Q: What does LAK give for MgSnAs2 [R3m] (remark: doubtful)?
A: The electronic density of states near the Fermi level (within about 0.4 eV) is 0.037 states/eV per atom.

Task: estimate the optB88-vdW result for a neutral missing Ta atom in a sheet of TaMoS4 (36-atom cell).
Answer: electronic density of states near the Fermi level (within about 0.4 eV) 0.549 states/eV per atom